First-principles data

SmRhGe (space group Pnma)
functional: r2SCAN
mean Bader charge on samarium atoms: 1.50 e
mean Bader charge on rhodium atoms: -0.99 e
mean Bader charge on germanium atoms: -0.51 e

TlV3O8 (space group P2_1/m)
functional: r2SCAN
B_0: 32 GPa

LiGaH4 (space group Cmcm)
functional: r2SCAN shifted to the HSE06 gap
refractive index n (λ → ∞): 1.74
high-frequency dielectric constant: 3.01
n(589 nm): 1.77
Δn (long-wavelength limit): 0.037
refractive-index anisotropy at 589 nm: 0.041
Abbe number V_d: 29

RbKCo2Br6 (space group C2/c)
functional: r2SCAN+U+rVV10
formation enthalpy: -1.17 eV atom⁻¹

ZrPd7 (space group Fm-3m)
functional: r2SCAN
plasma frequency: 4.55 eV
Fermi-surface rms average of v_F: 4.40 ×10⁵ m/s
λ × ρ_0: 12.2 ×10⁻¹⁶ Ω m²

C15 Laves phase CeRh2
functional: r2SCAN
magnetic polarization J: 0.16 T
spin polarization at the Fermi level: 65 %

ZnH2SBr2 (space group Cmc21)
functional: r2SCAN+rVV10 shifted to the HSE06 gap
refractive index n (λ → ∞): 1.88
high-frequency dielectric constant: 3.53
n(589 nm): 1.93
Δn (long-wavelength limit): 0.089
refractive-index anisotropy at 589 nm: 0.101
Abbe number V_d: 24

Au2B2SeS3 (space group C2)
functional: HSE06
computed band gap: 2.26 eV